Calculated properties

Crystal; Symmetry; Method; Remark; Magnetic moment [μB per atom]
GdRh4Cd5; P4/m; r²SCAN; -; 0.70
PdO2; P-3m1, trigonal; vdW-DF-cx; -; 0.00
Tm3AlS6; R3, rhombohedral; r²SCAN; 4f moments left out; 0.00
Ba2YF7; P21; r²SCAN; -; 0.00
KU2O6; P4_2/mmc, tetragonal; r2SCAN+U; the magnetic order is undecided; 0.11
Ca5GaGe2; I4/mcm, tetragonal; r²SCAN; -; 0.00
RaSr2TeO6; I-4; r²SCAN; -; 0.00
KTcTlH9; R3, rhombohedral; r²SCAN; -; 0.00